Simulation summary

Compound, Space group, Case, Method, Remark, Result, measured
CdSnO3, C2/m, "(001) surface, 14.1 Å film", HSE06@PBE, -, ionization potential (IP) 8.2 eV, -
ZnCdSe₂, Pmc2₁, "neutral missing Cd atom (v(Cd)), 32-site supercell, all Δμ = 0 relative to the elemental phases", PBE, doubtful, energy of formation 3.2 eV, -
PbSn2SSe2, P3m1, "In substituting for Pb, 1 in 4", AM05, doubtful: it includes the strain energy of another functional's geometry, substitution energy E_sub 0.4 eV, -
MoHfN₂, P6̄m2, "neutral missing Mo atom (v(Mo)), 32 atoms per supercell", PBEsol, -, mean radial displacement of the defect's first coordination shell (positive outward) 0.191 Å; maximum atomic displacement in the host lattice 0.345 Å, -
SnC₃O₈, C2, -, r²SCAN, -, computed largest energy gap near the Fermi level 3.508 eV; computed E_gap (HOMO-LUMO) 3.508 eV, -
Co3Cu, Pm-3m, -, PBEsol, -, magnetization M 1.3 μB per atom, -
CrWS₄, P6̄m2, "neutral missing S atom (v(S)) (next to 3 Cr), 24 atoms per supercell", rVV10, doubtful, mean radial displacement of the defect's first coordination shell (positive outward) 0.156 Å; maximum atomic displacement in the host lattice 0.290 Å, -
AlGaIn₂P₄, Pmm2, -, PET-OMat-S (machine-learned potential), -, B_0 69 GPa, -
HfZrSn2S8, Pm, -, PET-OMAD-S+D3(BJ) (machine-learned potential), -, volume 21 Å3/atom, -
(112̄0)-oriented AlCuTi surface, P3m1, slab thickness = 4.2 Å, LDA, -, WF 3.9 eV, -
Zn₃Cd₄MgO₈, Pm, -, LDA, doubtful: it includes the strain energy of another functional's geometry, formation energy from the elements -1.6 eV atom⁻¹, -
cubic spinel In₂ZnS₄, -, -, HSE06@PBE, -, computed band gap 2.2 eV, "band gap = 2.4 eV (spinel, 80 K, photoluminescence and resonant Raman)"
(112̄0)-oriented Y₄LaN₅ surface, R3̄m, slab thickness = 3.5 Å, HSE06+D3(BJ)-ATM, -, computed lowest direct bandgap 1.442 eV, -
V6SiAs, Pm-3, "Ge substituting for As, 1 in 4", PBE, doubtful, "near-Fermi-level density of states (DOS, window half-width ≈ 0.4 eV) 0.988 states/eV per atom", -
MnS, R3̄m, "P replacing S (P(S)), 1 in every 14 substituted", MACE-MPA-0 (machine-learned potential), -, substitution energy E_sub 0.6 eV, -
In6PAs5, Pm, -, r²SCAN, -, formation energy from the elements -0.4 eV atom⁻¹, -